## Ta2Ru2IrCo3 [C2/m]
GGA-PBEsol results
calculated band gap: 0.00 eV